Simulation summary

* Fr2NaHoCl6 (Fm-3m): r2SCAN+rVV10 shifted to the HSE06 gap absorption threshold for vertical transitions at α = 10 μm⁻¹ 6.98 eV, 589 nm absorption coefficient due to k-conserving transitions 0.00 per μm, ideal solar conversion efficiency of a 0.5 micron thick PV cell without phonon-assisted absorption 0.0 %
* elpasolite K2NaScF6: r2SCAN shifted to the HSE06 gap absorption threshold for vertical transitions at α = 10 μm⁻¹ 9.43 eV, 589 nm absorption coefficient due to k-conserving transitions 0.00 per μm, ideal solar conversion efficiency of a 0.5 micron thick PV cell without phonon-assisted absorption 0.0 %
* Fr2KInF6 (Fm-3m): r2SCAN shifted to the HSE06 gap absorption threshold for vertical transitions at α = 10 μm⁻¹ 8.29 eV, 589 nm absorption coefficient due to k-conserving transitions 0.00 per μm, ideal solar conversion efficiency of a 0.5 micron thick PV cell without phonon-assisted absorption 0.0 %
* Cs2KAlCl6 (Fm-3m): r2SCAN+rVV10 shifted to the HSE06 gap absorption threshold for vertical transitions at α = 10 μm⁻¹ 7.50 eV, 589 nm absorption coefficient due to k-conserving transitions 0.00 per μm, ideal solar conversion efficiency of a 0.5 micron thick PV cell without phonon-assisted absorption 0.0 %